Simulation summary

gas-phase dissociative ionization e⁻ + AsH2(OSiMe3) → AsH2 + OSiMe3⁺ (rearranged) + 2 e⁻ / r2SCAN-D4//ωB97X-D3(BJ) (remark: not checked against measurements) / thermochemical threshold energy at 0 K: 9.35 eV
F-loss channel forming HfF3⁻ in DEA to gaseous HfF4 / ωB97M-V//ωB97X-D3(BJ) (remark: not checked against measurements) / thermochemical threshold energy at 0 K: 5.70 eV
gas-phase electron–CBr3I collision process yielding the CBr2I⁺ fragment ion, a neutral Br atom and 2 free electrons / CCSD(T)//ωB97X-D3(BJ) / thermochemical threshold energy at 0 K: 9.91 eV
gas-phase ion-pair formation e⁻ + n-C4H10 → C2H5⁺ + C2H5⁻ + e⁻, parent molecule: butane / CCSD(T)//ωB97X-D3(BJ) (remark: not checked against measurements) / thermochemical threshold energy at 0 K: 12.02 eV
the gas-phase dissociative ionization e⁻ + ZnEtF → ZnEt + F⁺ + 2 e⁻ / PBE0-D3(BJ)//ωB97X-D3(BJ) (remark: not checked against measurements) / thermochemical threshold energy at 0 K: 22.74 eV
the gas-phase dissociative ionization e⁻ + CH2SiH3 → SiH2CH2⁺ + H + 2 e⁻, parent molecule: silylmethyl radical / r2SCAN-D4//ωB97X-D3(BJ) (remark: not checked against measurements) / thermochemical threshold energy at 0 K: 11.11 eV
the gas-phase dissociative ionization e⁻ + TiF2Cl → TiFCl + F⁺ + 2 e⁻ / ωB97M-V//ωB97X-D3(BJ) (remark: not checked against measurements) / thermochemical threshold energy at 0 K: 23.60 eV
gas-phase electron–ZnClI collision process yielding the ZnCl⁺ fragment ion, a neutral I atom and 2 free electrons / r2SCAN-D4//ωB97X-D3(BJ) (remark: not checked against measurements) / thermochemical threshold energy at 0 K: 12.37 eV
gas-phase ion-pair formation e⁻ + HfCl(NMe2)3 → Hf(NMe2)3⁺ + Cl⁻ + e⁻ / r2SCAN-D4//ωB97X-D3(BJ) (remark: not checked against measurements) / thermochemical threshold energy at 0 K: 7.32 eV
gas-phase ion-pair formation e⁻ + EtCOOH → CH3CH2CO⁺ + OH⁻ + e⁻, parent molecule: propionic acid / ωB97M-V//ωB97X-D3(BJ) (remark: not checked against measurements) / thermochemical threshold energy at 0 K: 9.68 eV
the gas-phase dissociative ionization e⁻ + BH3(NMe3) → BH3 + NMe3⁺ + 2 e⁻ / CCSD(T)//ωB97X-D3(BJ) (remark: not checked against measurements) / thermochemical threshold energy at 0 K: 9.39 eV
gas-phase ion-pair formation e⁻ + HfCpMe2 → HfCpMe⁺ + CH3⁻ + e⁻ / ωB97M-V//ωB97X-D3(BJ) (remark: not checked against measurements) / thermochemical threshold energy at 0 K: 9.13 eV
formation of the ion–neutral complex SF3Cl⁺ from SF4Cl by electron impact in the gas phase (other products: F + 2e⁻) / ωB97M-V//ωB97X-D3(BJ) (remark: not checked against measurements) / thermochemical threshold energy at 0 K: 12.19 eV
gas-phase electron–SiHF2Br collision process yielding the SiF2Br⁺ fragment ion, a neutral H atom and 2 free electrons / B2GP-PLYP-D3(BJ)//ωB97X-D3(BJ) (remark: not checked against measurements) / thermochemical threshold energy at 0 K: 12.34 eV
reaction HfCl4(AsH3)(g) + e⁻ → HfCl4⁻(g) + AsH3⁺(g) + e⁻ / r2SCAN-D4//ωB97X-D3(BJ) (remark: not checked against measurements) / thermochemical threshold energy at 0 K: 8.85 eV
gas-phase electron–TaF(OH) collision process yielding the Ta(OH)⁺ fragment ion, a neutral F atom and 2 free electrons / ωB97M-V//ωB97X-D3(BJ) (remark: not checked against measurements; a ground state's spin is unsure) / thermochemical threshold energy at 0 K: 13.48 eV
P⁻ production from gas-phase PO by electron attachment with O atom loss / B2GP-PLYP-D3(BJ)//ωB97X-D3(BJ) (remark: not checked against measurements) / thermochemical threshold energy at 0 K: 5.38 eV
dissociative electron attachment to gas-phase SiCl3(NH3) yielding Cl⁻ and SiCl2(NH3) / r2SCAN-D4//ωB97X-D3(BJ) (remark: not checked against measurements) / thermochemical threshold energy at 0 K: -0.99 eV
gas-phase dissociative electron attachment e⁻ + ZrEtCl2 → ZrEtCl + Cl⁻ / B2GP-PLYP-D3(BJ)//ωB97X-D3(BJ) (remark: not checked against measurements; a ground state's spin is unsure) / thermochemical threshold energy at 0 K: 1.91 eV
dissociative electron ionisation of isolated NH2OH (products: NH2, OH⁺, 2 e⁻), parent molecule: hydroxylamine / B2GP-PLYP-D3(BJ)//ωB97X-D3(BJ) (remark: this method's mean absolute error is over its lab check's limit) / thermochemical threshold energy at 0 K: 15.46 eV
gas-phase dissociative electron attachment e⁻ + SH(OiPr) → SH⁻ + OiPr / CCSD(T)//ωB97X-D3(BJ) (remark: not checked against measurements) / thermochemical threshold energy at 0 K: 0.37 eV
the gas-phase dissociative ionization e⁻ + Ta(SiH3)F4 → Ta(SiH3)F3 + F⁺ + 2 e⁻ / B2GP-PLYP-D3(BJ)//ωB97X-D3(BJ) (remark: not checked against measurements) / thermochemical threshold energy at 0 K: 23.40 eV
gas-phase dissociative ionization e⁻ + MoCl2(NCMe) → MoCl2 + MeCN⁺ + 2 e⁻, NCMe: acetonitrile / CCSD(T)//ωB97X-D3(BJ) (remark: not checked against measurements; some of this molecule's thresholds have a large triples correction) / thermochemical threshold energy at 0 K: 13.86 eV
gas-phase dissociative ionization e⁻ + Hf(EtCp)(NMe2)2 → Hf(EtCp)(NMe2) + NMe2⁺ + 2 e⁻ / ωB97M-V//ωB97X-D3(BJ) (remark: not checked against measurements; spin-contaminated; a ground state's spin is unsure; the ion is taken intact, though it has a lower isomer) / thermochemical threshold energy at 0 K: 12.73 eV